amorphous In-Ga-Zn-O (In:Ga:Zn = 4:2:3), In atom (neighbours O at 2.12, 2.12, 2.22, 2.23 and 2.41 Å; H at 1.78 Å; nearest metal Ga at 3.33 Å; 1.78 Å from the defect) at an O vacancy holding two H (charge 0; as two H on metals; the missing O was bonded to 3 In; nearest metals In at 2.0 Å, In at 2.2 Å, In at 2.3 Å, Ga at 3.0 Å and Zn at 3.1 Å) by r2SCAN meta-GGA (remark: such values missed their lab check, which had only other elements; a learned potential made the glass) -> quadrupole coupling C_Q of ¹¹⁵In 278 MHz, field-gradient asymmetry η 0.86
one Y atom on free-standing monolayer 1H-MoSe2 with two Se vacancies, one in each face and as close as they can be, where it lands, in a periodic sheet of 79 atoms by HSE06+rVV10 on r2SCAN+rVV10 geometries -> highest filled level relative to the vacuum (on the atom's side) -4.88 eV, lowest empty level relative to the vacuum (on the atom's side) -3.82 eV
dissociative electron attachment to gas-phase PbOCl2 yielding PbOCl⁻ + Cl by PBE0-D3(BJ)//ωB97X-D3(BJ) (remark: not checked against measurements) -> thermochemical threshold energy at 0 K -1.30 eV
HfO2 (T phase, P42/nmc symmetry), clamped to the polar phase's (111) plane at -3% biaxial strain, in its own lowest orientation by DFT-LDA (remark: not checked against measurements; the tetragonal cell is distorted, and is tetragonal only on average) -> shortest edge of the pseudocubic cell 5.065 Å, middle edge of the pseudocubic cell 5.087 Å, longest edge of the pseudocubic cell 5.296 Å
h-BN-like GaN with 45.8% Sc substitution on the cation sublattice, layers constrained to be planar, stress-free, one quasi-random Ga26Sc22N48 cell by r2SCAN+rVV10 -> effective coordination number of Ga 4.2, mean bond length of Ga 2.018 Å, effective coordination number of Sc 4.7, mean bond length of Sc 2.132 Å, effective coordination number of N 4.4, mean bond length of N 2.068 Å
unsupported MgO(210) film (NaCl structure, Fm-3m, 16 cation layers), 2×1 cell, with 2 H2O taken up on each face per 39 Å² cell by r2SCAN on r2SCAN+rVV10 geometries (remark: the same calculation in r2SCAN+rVV10 missed its lab check) -> surface energy (mean of both faces, relative to the crystal and free H2O at 0 K) 0.24 J/m², energy change from the bare film (per H2O taken up, negative if favorable) -1.983 eV
amorphous In-Ga-Zn-O (In:Ga:Zn = 2:1:1), O atom (neighbours Zn at 1.87 Å (which has 4 O), In at 2.16 Å (6 O), In at 2.25 Å (5 O), In at 2.26 Å (5 O); 2.75 Å from the defect) at an O vacancy (charge +2; the missing O was bonded to 3 In and 1 Zn; nearest metals In at 2.2 Å, In at 2.2 Å, In at 2.4 Å, Zn at 2.9 Å and In at 3.6 Å) by r2SCAN meta-GGA (remark: such values missed their lab check; a learned potential made the glass; includes a lasting rearrangement of the glass) -> quadrupole coupling C_Q of ¹⁷O 0.41 MHz, field-gradient asymmetry η 0.64
hydrogenated amorphous silicon carbonitride (SiCN:H) with 21% H (modelled as Si46N32C26H28), reaction Si-N + H2O → Si-OH + H-N of one molecule with one Si-N bond, at one 1.84 Å bond picked for a low transition state, with the attacked Si bonded to 1 N and 3 C, and the leaving N to 3 Si at angles of 84° and 132° to the bond by r2SCAN+rVV10 (remark: the glass is a bond-switching model; this glass's gap and easiest reactions may be those of defects) -> zero-point correction to the energy of the molecule beside the bond before it reacts (relative to the free gas and the empty glass) 0.08 eV, zero-point correction to the transition-state energy (relative to the free gas and the empty glass) 0.03 eV, zero-point correction to the reaction energy (from the free gas and the empty glass) 0.14 eV
clean Mo(110), reaction CF3C2H4SH → C3H4F3S* + H* (by S-H scission), 1.12 nm² cell, gas at 10 Pa by transition-state theory on rev-vdW-DF2//r2SCAN+rVV10 (remark: this method missed its lab check on sticking probabilities) -> Arrhenius activation energy of the reaction from the adsorbed state (250 °C) 0.15 eV, log10 of the rate constant of the reaction from the adsorbed state in s⁻¹ (250 °C) 11.1, log10 of the reverse rate constant in s⁻¹ (250 °C) -4.4, log10 of the reaction probability per collision (250 °C) 0.0
a bilayer of WSSe (S-W-Se from the bottom) on MoSe2 in AbA BaB stacking, sites lettered from the bottom, anions in capitals, strained to a common lattice by rev-vdW-DF2 (remark: not checked against measurements) -> electrostatic potential step (vacuum above minus below) 663.5 mV, interlayer shear mode of rigid layers 16.9 cm-1, interlayer breathing mode of rigid layers 30.1 cm-1
protonolysis reaction SiCl(CH3)3(g) + HCOOH(g) → Si(CH3)3(OCHO)(g) + HCl(g) by transition-state theory with Eckart tunneling on r2SCAN-D4//ωB97X-D3(BJ) (remark: the same calculation in ωB97M-V missed its lab check on rates) -> log10 of the rate constant in cm³ molecule⁻¹ s⁻¹ (100 °C, high-pressure limit) -27.9, log10 of the rate constant in cm³ molecule⁻¹ s⁻¹ (200 °C, high-pressure limit) -25.2, log10 of the rate constant in cm³ molecule⁻¹ s⁻¹ (300 °C, high-pressure limit) -23.4, log10 of the rate constant in cm³ molecule⁻¹ s⁻¹ (400 °C, high-pressure limit) -22.1
zinc-blende GaAs (space group F-43m) by HSE06 (partly with r2SCAN force constants) + 3- and 4-phonon and isotope scattering (remark: not checked against measurements) -> mean phonon scattering rate at 300 K (0.5 THz) 1.7 ns⁻¹, mean phonon scattering rate at 300 K (1 THz) 4.3 ns⁻¹, mean phonon scattering rate at 300 K (1.5 THz) 7.9 ns⁻¹, mean phonon scattering rate at 300 K (2 THz) 27 ns⁻¹, mean phonon scattering rate at 300 K (3 THz) 50 ns⁻¹, mean phonon scattering rate at 300 K (4 THz) 69 ns⁻¹
amorphous In-Ga-Zn oxide (In:Ga:Zn = 3:1:1), Ga atom (neighbours O at 1.80, 1.84, 1.88 and 1.88 Å; nearest metal Zn at 2.83 Å; 2.07 Å from the defect) at an O vacancy (charge +2; the missing O was bonded to 3 In and 1 Ga; nearest metals Ga at 2.1 Å, In at 2.5 Å, In at 2.5 Å, In at 2.7 Å and In at 3.3 Å) by HSE06 on r2SCAN geometries (remark: such values missed their lab check; a learned potential made the glass) -> quadrupole coupling C_Q of ⁷¹Ga 34.0 MHz, field-gradient asymmetry η 0.31
an isolated pair of neutral He and Ru atoms, lowest electronic state found, head-on collision, by centre-of-mass energy by scalar-relativistic LDA (remark: not checked against measurements) -> distance of closest approach (at 1 eV) 1.425 Å, distance of closest approach (at 3 eV) 1.262 Å, distance of closest approach (at 10 eV) 1.059 Å, distance of closest approach (at 30 eV) 0.852 Å, distance of closest approach (at 100 eV) 0.623 Å, distance of closest approach (at 300 eV) 0.4405 Å
the L12 Al3Sc(111) / MnP-type NiSi(010) junction, listed from the bottom up, strained by up to 1.9%, each crystal's close-packed rows turned from the last one's by 14° by r2SCAN + Landauer transport (remark: this method missed its lab check on sharp joins of pure metals; an idealized interface) -> specific resistance 1.78 fΩ m², mean electron reflection probability (incident from the lower Al3Sc) 49.4 %, mean electron reflection probability (incident from the upper NiSi) 49.8 %, Landauer conductance per area 0.2790 ×10¹⁵ S/m²
product complex of the gas-phase reaction Si(CH3)2(N(CH3)2)2 + Si(O)(OSiH3)3 → Si(CH3)2(N(CH3)2)(N(CH2)(CH3)) + Si(OH)(OSiH3)3, doublet; second reactant: a molecular model of a non-bridging oxygen, which is an Si-O radical; surface modeled: silica by ωB97X-D3(BJ) -> C-H distance (bond that the reaction breaks) 2.44 Å, C-H Mayer bond order (bond that the reaction breaks) 0.00, O-H distance (bond that the reaction forms) 0.98 Å, O-H Mayer bond order (bond that the reaction forms) 0.88